First-principles data

cobalt(II) selenide, Te replacing Se (Te_Se) in a sheet, site fraction 1/18 / PBEsol (remark: doubtful) / WF 4.36 eV
Sc₂TiB₆ [P6/mmm], (101̄0)-oriented surface, thickness t = 18.5 Å / r2SCAN / WF 3.62 eV